First-principles data

Si: silicon with 1 B and 1 H added, and 3 Si removed, structure 939a76
functional: r2SCAN
energy relative to the starting structure: -1.96 eV